DFT results

orthorhombic Ga6CdMgBa2 [C222] by OFR2 → cell volume per atom 22.9 Å3/atom
HfTaV2C4 [Cmmm] by MS0 → cell volume per atom 10.4 Å3/atom